subsurface N (interstitial) at stepped Mo(321), N coverage 5.4 atoms/nm² (3 per cell), most weakly bound atom at its most stable site 2.15–4.3 Å below the surface, the rest staying adsorbed
functional: RPBE on rescaled rev-vdW-DF2 geometries
remark: the same calculation in rev-vdW-DF2 missed its lab check on pure metals; a whole plane shifted sideways, so it may depend on the slab's size
ΔE relative to on-surface N: 1.82 eV